When Al-site Mg at the [1-10] symmetric tilt Σ3 (112) grain boundary in CsCl-type RhAl (1 solute atom per 0.87 nm²) is calculated with DFT (r2SCAN) (remark: not checked against measurements), the segregation energy from a substitutional site in bulk RhAl (negative if bound) (most stable site) is 0.08 eV.